First-principles data

formula	symmetry	method	elastic constant C46 [GPa]
intermetallic Ba₂PtIn	#8	r2SCAN+rVV10	1.5